Calculated properties

Formula & Space group & Case & Theory & Result \\
\hline
LaAu11Sn & C2/m & - & r2SCAN & ΔE$_{f}$ -0.23 eV/atom \\
calcium rhodium arsenide (CaRh$_{2}$As$_{2}$) & #139 & - & r2SCAN & volume 18.0 A^3/atom \\
LiTcO$_{4}$·3H$_{2}$O & #186 & - & r2SCAN+rVV10 & ΔE(VB1–VB2) 0.00 eV \\
intermetallic La$_{12}$Co$_{6}$Sn & #204 & 119Sn Mössbauer parameters & r2SCAN & Sn Mössbauer isomer shift with respect to CaSnO$_{3}$ or SnO$_{2}$ 1.88 mm/s; nuclear quadrupole splitting of Sn 0.00 mm/s; electric field gradient (EFG) V$_{zz}$ at tin nuclei 0.044 ×10²¹ V/m²; EFG asymmetry parameter η at the Sn site 0.85 \\
anhydrous magnesium sulfate & #141 & - & r2SCAN & conduction-band density-of-states effective mass 0.48 m₀; effective density of states in the conduction band at 300 K 8.4e+18 cm^-3; gap to the next-higher conduction band 1.75 eV; effective mass of a hole (m*$_{h}$) 2.8 m₀; hole DOS effective mass 3.7 m₀; effective density of states in the valence band at 300 K 1.8e+20 cm^-3 \\
Ba3InSi & C2/m & - & r2SCAN & electron count per formula unit in the interstitial region 0.12 \\
Ca2Fe(PO4)2·4H2O & P-1 & - & r2SCAN+U & number of electrons in occupied 2p states per O atom 5.1; occupied O 2p band centre relative to the VBM -4.48 eV \\
scandium hafnium rhodium boride (Sc$_{2}$HfRh$_{5}$B$_{2}$) & #127 & - & r2SCAN & average interband contribution to Im(ε) in the 800–2500 nm range 35 \\
intermetallic Ba$_{6}$MgAl$_{2}$ & #71 & - & r2SCAN & μ_0M_s 0.038 T; spin polarization ratio at the Fermi level -7 % \\
Ca8Pt2In & C2/m & - & r2SCAN & spectral reflectance R(λ) at 450 nm 51 %; spectral reflectance R(λ) at 550 nm 56 %; spectral reflectance R(λ) at 633 nm 62 %; spectral reflectance R(λ) at 650 nm 63 % \\
intermetallic Y$_{2}$Ir$_{2}$Ga & #71 & - & r2SCAN & perceptual lightness L* 71; CIELAB a* 6; CIE 1976 b* coordinate 0.00; chroma C* 6 \\
intermetallic Ba$_{8}$Mg$_{2}$Ag & #12 & - & r2SCAN & elastic stiffness C44 6.8 GPa; elastic stiffness C55 5.0 GPa; elastic stiffness C66 9.2 GPa; elastic stiffness C15 -1.8 GPa; elastic stiffness C25 0.5 GPa; elastic stiffness C35 -1.5 GPa \\